Calculated properties

HfO₅W (space group Pm), F_O center (site 5 of 5), on 1 of 20 sublattice sites / r2SCAN / lattice parameter a: 3.807 Å / b: 3.763 Å / c-axis length: 6.531 Å / average distance from the dopant site to its nearest neighbor: 2.007 Å / lattice volume change on a per-atom basis: -1.744 %